Simulation summary

Within r²SCAN+rVV10, CaAg7Al5 (#44) is found to have a ρ of 6.83 g/cc, a formation energy ΔE_cp relative to the most competing phases of 2 meV/atom, an E_coh of 3.48 eV per atom and a density of states at the Fermi level of 0.29 per eV per atom.

InPb2Bi (#187) was studied in r²SCAN+rVV10, where its ρ equals 10.41 g/cc, its formation energy ΔE_cp relative to the most competing phases equals 87 meV/atom, its E_coh equals 2.78 eV per atom and its density of states at the Fermi level equals 0.53 per eV per atom.

Within GGA-PBEsol, Os2TaGa (#225) is found to have a ρ of 17.77 g/cc, a formation energy ΔE_cp relative to the most competing phases of -62 meV/atom and a density of states at the Fermi level of 0.06 per eV per atom.

Within r²SCAN, In5B6Se6 (#2) is found to have a ρ of 3.57 g/cc and an E_coh of 4.14 eV per atom.

CuBe (#129) was studied in GGA-PBEsol, where its ρ equals 6.33 g/cc, its formation energy ΔE_cp relative to the most competing phases equals 72 meV/atom and its density of states at the Fermi level equals 0.25 per eV per atom.

Within r²SCAN+rVV10, In8TeS7 (#160) is found to have a ρ of 4.74 g/cc, a formation energy ΔE_cp relative to the most competing phases of 26 meV/atom and an E_coh of 3.47 eV per atom.

YC (#12) was studied in r²SCAN, where its ρ equals 4.25 g/cc, its formation energy ΔE_cp relative to the most competing phases equals 79 meV/atom, its E_coh equals 6.25 eV per atom and its density of states at the Fermi level equals 0.39 per eV per atom.

Ba4Y3AgAl4O15 (Cmc21) was studied in r²SCAN, where its ρ equals 5.64 g/cc, its formation energy ΔE_cp relative to the most competing phases equals 74 meV/atom and its E_coh equals 6.15 eV per atom.

VRu2Rh8Ir (#139) was studied in r²SCAN, where its ρ equals 12.87 g/cc, its formation energy ΔE_cp relative to the most competing phases equals 2 meV/atom, its E_coh equals 5.82 eV per atom and its density of states at the Fermi level equals 0.84 per eV per atom.

GaGeCN (#156) was studied in r²SCAN, where its ρ equals 6.00 g/cc, its formation energy ΔE_cp relative to the most competing phases equals 211 meV/atom and its E_coh equals 4.90 eV per atom.

Ru4BeSi2 (Pnma) was studied in r²SCAN, where its ρ equals 9.15 g/cc, its E_coh equals 5.87 eV per atom and its density of states at the Fermi level equals 0.535 per eV per atom.

Within r²SCAN, Y2Te3S2 (#63) is found to have a ρ of 5.60 g/cc, a formation energy ΔE_cp relative to the most competing phases of 153 meV/atom, an E_coh of 4.40 eV per atom and a density of states at the Fermi level of 0.17 per eV per atom.